Calculated properties

1. Pt₂GeSi in Pm, at p = 4 GPa: PBEsol longest distance from Pt to its first shell of neighbours 3.033 Å, change in volume -2.096 %